Calculated properties

1. CaIr₂O₆ (P-31m): r2SCAN Curie Weiss temperature 184 K, magnon bandwidth 264 meV, fastest magnon speed 33 km/s
2. C₄Eu₈I₉N₇ (P3m1): r²SCAN+U Curie Weiss temperature 6.6 K
3. PtTi₆Zn (Pm-3): r2SCAN (remark: With all its spins parallel, the crystal lies 5.3 meV per spin above this order in r2SCAN, which is far more than in the model. So its spins don't follow the model, and none of these values can be relied on) Curie Weiss temperature 131 K
4. ScTi2V (P4/mmm): r2SCAN Curie Weiss temperature 182 K
5. Al₄Fe₂Ni (I4/mmm): r2SCAN Curie Weiss temperature -68 K, fastest magnon speed 170 km/s
6. FeTa₃Zr₂ (R-3m): r2SCAN Curie Weiss temperature -136 K, fastest magnon speed 72 km/s
7. Fe₂Nb₂Y (I4/mmm): r2SCAN (remark: The state that began with all its spins parallel has lost its moments, and lies 37 meV per spin above this order in r2SCAN, which is far less than parallel spins do in the model. So its spins don't follow the model, and none of these values can be relied on) Curie Weiss temperature -475 K
8. pyrite-type RhS₂: r2SCAN Curie Weiss temperature 74 K
9. Eu₂H₈Th (Immm): r²SCAN+U Curie Weiss temperature 31 K
10. NiGeO3 (Pmma): r²SCAN+U Curie Weiss temperature -30 K
11. PdPt₂V (I4/mmm): r2SCAN Curie Weiss temperature 82 K
12. Ge₃LaV (P6₃/mmc): r2SCAN Curie Weiss temperature -418 K
13. CCuMnSc₂ (P4/mmm): r2SCAN (remark: With all its spins parallel, the crystal lies 229 meV per spin above this order in r2SCAN, which is far more than in the model. So its spins don't follow the model, and none of these values can be relied on) Curie Weiss temperature 703 K
14. CCr₂HfP (Cmcm): r2SCAN Curie Weiss temperature -42 K
15. EuSi₂ (I4₁/amd): r²SCAN+U Curie Weiss temperature -61 K
16. CoCr2Se3S (Cm): r2SCAN Curie Weiss temperature -322 K
17. LiMo2O4 (C2/c): r2SCAN Curie Weiss temperature -715 K
18. AlMnV₆ (Pm-3): r2SCAN Curie Weiss temperature -241 K
19. MnFeAl (I4mm): r2SCAN Curie Weiss temperature 671 K
20. Ni₆V₇ (R-3m): r2SCAN Curie Weiss temperature 109 K
21. In₂Ir₃V (P4/mmm): r2SCAN Curie Weiss temperature 436 K
22. IrMn₄Ta (F-43m): r2SCAN Curie Weiss temperature -2270 K
23. Co₃RhZr₄ (Pm): r2SCAN Curie Weiss temperature -150 K, magnon bandwidth 174 meV
24. Ba₄O₆Rh (R-3c): r2SCAN Curie Weiss temperature 4.1 K
25. MnSe₃SrZn (Cmcm): r2SCAN Curie Weiss temperature -66 K
26. Mn₃Pt (P6₃/mmc): r2SCAN Curie Weiss temperature -1290 K
27. Ca₃Co₂Cu₂P₄ (P-3m1): r2SCAN (remark: The state that began with all its spins parallel has lost its moments, and lies 21 meV per spin above this order in r2SCAN, which is far less than parallel spins do in the model. So its spins don't follow the model, and none of these values can be relied on) Curie Weiss temperature -361 K
28. YCu6O8Cl (Fm-3m): r2SCAN Curie Weiss temperature 89 K
29. GeMnTi (P-62m): r2SCAN Curie Weiss temperature 647 K
30. NSc₂SnTi (P4/mmm): r2SCAN Curie Weiss temperature 11 K
31. CaFeIrSi2 (I-4m2): r2SCAN Curie Weiss temperature -424 K
32. EuPdZn (Pnma): r²SCAN+U Curie Weiss temperature 18 K